Task: estimate the LDA result for ordered Na0.5Li0.5Ta0.5Nb0.5O3 (R3).
Answer: V/N 11 Å3/atom

Q: What does HSE06@PBE give for a (010)-oriented surface of YAl3N4 (Cm) (slab thickness = 8.2 Å)?
A: The IP is 5.1 eV.

Task: estimate the r²SCAN result for a (0001)-oriented surface of beta-Sn3N4 (slab thickness = 8.7 Å).
Answer: electron affinity 5.6 eV

Q: What does SevenNet-l3i5 (machine-learned potential) give for a neutral O vacancy (3-fold site) in SrBe3O4 (P-62c) (48-atom simulation cell, with respect to the elemental phases)?
A: The formation energy E_f is 6.7 eV.

Q: What does PW91 give for a (11-20)-oriented surface of ordered Cd0.5Hg0.5Se0.5Te0.5 (R3m) (slab thickness = 9.1 Å)?
A: The electron affinity is 4.2 eV.

Task: estimate the revTPSS result for a S-on-Br substitution in a sheet of InBiPBr (11.1% S-doped, at an in-plane biaxial strain of +2%).
Answer: calculated E_LUMO − E_HOMO 0.000 eV

Q: What does CHGNet 0.3.0 (machine-learned potential) give for a (100)-oriented surface of HfO2 (P4_2/nmc) (slab thickness = 7.1 Å)?
A: The surface energy σ is 0.8 J/m^2.

Q: What does MACE-MPA-0 (machine-learned potential) give for a (001)-oriented surface of Ni3Ga2Sb2 (C2/m) (slab thickness = 10.3 Å)?
A: The surface energy σ is 0.6 J/m^2.

Task: estimate the GGA-PBEsol result for the (100) surface of PbFBr (P4/nmm) (10.4 Å film).
Answer: surface energy σ 0.3 J/m^2

Task: estimate the GGA-PBE result for ordered Zr0.5Ti0.5VCo2Si2 (Pm).
Answer: electronic DOS in a window of about ±0.4 eV centered on the Fermi energy 0.818 states/eV per atom and energy of mixing ΔE_mix (reference states: TiVCo2Si2 and ZrVCo2Si2, both in space group Pmn21) 2.899 meV atom⁻¹

Q: What does GGA-PBEsol give for a Ge-on-In substitution in ordered In0.5Ga0.5P0.5As0.5 (P3m1) (1 in every 9 substituted) (remark: doubtful)?
A: The ΔE_sub is 0.8 eV.

Q: What does revPBE give for a neutral Sn-on-Ge antisite (site 6 of 6) in SnSi5Ge6 (P3m1) (36-atom cell, from the pure elements) (remark: doubtful: it includes the strain energy of another functional's geometry)?
A: The formation energy E_f is 0.4 eV.

Task: estimate the r²SCAN result for a (010)-oriented surface of Ti3CoPd2Ge3 (Amm2) (slab thickness = 11.5 Å).
Answer: surface energy σ 2.0 J/m^2

Task: estimate the PBEsol+D3(BJ) result for Mg4SnPbO8 (F-43m).
Answer: me* 0.17 m_0

Task: estimate the r2SCAN+D3(BJ) result for a 2D form of Ge2CO2 (I-4m2) (2 monolayers).
Answer: me* 0.32 m_0

Q: What does LDA give for neutral H at an interstitial site in Ge (P-3m1) (referenced to the elemental phases, 36 atoms per supercell, biaxial ε∥ = -2% in (0001)) (remark: doubtful)?
A: The formation energy E_f is 1.2 eV.